Crystal  Symmetry  Case  Theory  Remark  Calculated energy gap [eV]
intermetallic W₂CoPt  No. 47  -  WC  -  0.0
intermetallic Ti₄Pt₂In₅  No. 10  in the unit cell of Hf₄Pt₂In₅  MS0  -  0.0
intermetallic K₂In₃  No. 139  -  HISS+SOC  -  0.6
Heusler Co₂FeGe  -  -  HSEsol  -  0.0
intermetallic FePb  No. 191  magnetic configuration: parallel  GGA-PBEsol  -  0.0
Sn₂Sb₂Te₅  No. 164  -  MVS  -  0.4
C₈H₁₈N₂Te₄  No. 12  pressure: 0.5 GPa  HSE06+D3(BJ)  -  1.1
Pb₂Li₂STeF₂  No. 99  in the unit cell of Ba₂Li₂STeF₂  rev-vdW-DF2  -  0.9
Ta₃VO₈ (tantalum vanadium oxide)  No. 121  -  HISS  doubtful  1.2
SeO2  P212121  -  B1WC  -  4.7
Co7Al2  P-3m1  spins ferromagnetic  vdW-DF-C09  -  0.0
C₆H₈N₂O₂  No. 14  +1% (010) biaxial strain  r2SCAN0  -  4.1